Computed values

Q: What does r²SCAN give for Fe3Ge2 [R-3m]?
A: The elastic shear modulus is 66 GPa and the Young's modulus E is 169 GPa.

Task: estimate the r²SCAN result for Li2ZnSiTe4 [I-42m].
Answer: elastic shear modulus 14 GPa and Young's modulus E 37 GPa

Task: estimate the r²SCAN result for MgPd5 [R32].
Answer: elastic shear modulus 45 GPa and Young's modulus E 123 GPa

Task: estimate the r²SCAN+rVV10 result for SnGeO4 [I4_1md].
Answer: elastic shear modulus 106 GPa and Young's modulus E 275 GPa

Q: What does r²SCAN give for BaSrPb2O6 [Fm-3m]?
A: The elastic shear modulus is 71 GPa and the Young's modulus E is 178 GPa.

Q: What does GGA-PBEsol give for Mg3Ge9B36C [R3m]?
A: The elastic shear modulus is 108 GPa and the Young's modulus E is 263 GPa.

Q: What does r²SCAN give for Y3FeGe3 [C2/m]?
A: The elastic shear modulus is 60 GPa and the Young's modulus E is 145 GPa.

Q: What does r²SCAN give for Co5Ru3 [Cmmm]?
A: The elastic shear modulus is 89 GPa and the Young's modulus E is 232 GPa.

Task: estimate the r²SCAN result for CuCd4Se5 [I-4m2].
Answer: elastic shear modulus 14 GPa and Young's modulus E 39 GPa

Task: estimate the r²SCAN result for FeZrSbO6 [P2_1/c].
Answer: elastic shear modulus 68 GPa and Young's modulus E 174 GPa

Q: What does r²SCAN+rVV10 give for LaY3S6 [R-3]?
A: The elastic shear modulus is 22 GPa and the Young's modulus E is 60 GPa.

Task: estimate the r²SCAN result for PbGe3 [P-4m2].
Answer: elastic shear modulus 33 GPa and Young's modulus E 81 GPa